Calculated properties

* WTi2Zr (P4/mmm): EAM (force field) Voigt–Reuss–Hill shear modulus 57.66 GPa, Young's modulus (Voigt–Reuss–Hill average) 154.0 GPa, single-crystal elastic constant C11 195.0 GPa, single-crystal elastic constant C12 140.3 GPa, single-crystal elastic constant C13 138.1 GPa, single-crystal elastic constant C33 181.8 GPa
* PdCoAs (P4/nmm): hybrid DFT (HSE06) DOS within ~0.2 eV of EF 0.140 states/eV per atom